Within r2SCAN, orthorhombic BaCe4O6 (#63) is found to have a net moment of 0.00 μB per atom.

the (101) tetragonal PrNi2Sb2 surface (#129) (without spin polarization) was studied in r2SCAN, where its work function equals 3.38 eV.

Within r2SCAN, Li2Hf6Os5Cu2Sb6 (C2) is found to have a shear modulus of 67 GPa and a Young's modulus of 176 GPa.

Sc2CoGa (P4/mmm) was studied in r2SCAN, where its volume equals 17.3 Å³ per atom.

Within HSE06, Cd5Sn3Ge2N10 (I-4) is found to have a calculated band gap of 1.07 eV.

Within HSE06, monoclinic Pt2Br3F5 (#4) is found to have a calculated least direct gap of 2.38 eV and a calculated band gap with spin-orbit coupling of 2.33 eV.

Within PBE0, trigonal EuAl35ON35 (#156) is found to have a density of 3.49 g/cm³ and an energy above competing phases of 54 meV/atom.

CsSc3O5 (Pnma) was studied in r2SCAN+rVV10, where its density equals 4.51 g/cm³, its energy above competing phases equals -20 meV/atom and its cohesive energy equals 6.59 eV/atom.

tetragonal CaCu2O2 (#141) was studied in r2SCAN, where its bulk modulus equals 92 GPa.

the (100) monoclinic Cu6Al19Se32 surface (#8) was studied in r2SCAN, where its surface energy equals 0.30 J/m².

monoclinic TlSc8Se3S9 (#8) was studied in r2SCAN, where its bulk modulus equals 36 GPa.

the (001) orthorhombic cobalt phosphoselenide surface (#61) (slab: large) was studied in the study of adsorption in HSE06+D4 (starting from r2SCAN+rVV10's structures), where its adsorption energy of CO by HSE06+D4 equals -1.55 eV.

monoclinic Cd5(SH)S4Cl (#6) was studied in HSE06+D3, where its calculated band gap equals 2.47 eV.

Within r2SCAN, rhombohedral Nd2Ni2S (#166) (remark: 4f moments left out; the magnetic order is undecided) is found to have a largest atomic moment of 0.43 μB, a magnetisation of 0.00 T, a size of the spin polarisation at Fermi level of 0.00 % and a lead of parallel spins over the best other order of -1 meV per magnetic atom.

Within r2SCAN, hexagonal TaWC2 (#194) is found to have an energy of formation of -0.23 eV per atom.

Within r2SCAN+rVV10, WO2F2 (P-1) is found to have a calculated least direct gap of 2.65 eV.